crystal	space group	system	functional	remark	formation enthalpy [eV]
Hf4AuS8	I-4m2, no. 119	neutral Au-on-Hf antisite defect, 26-atom host supercell, chemical potentials taken from the elemental phases	r²SCAN	-	4.90
HfSnS2Te2	P3m1, no. 156	neutral Te vacancy (site 2 of 4), 36-atom host supercell, chemical potentials taken from the elemental phases	optB88-vdW	doubtful: it includes the strain energy of another functional's geometry	2.91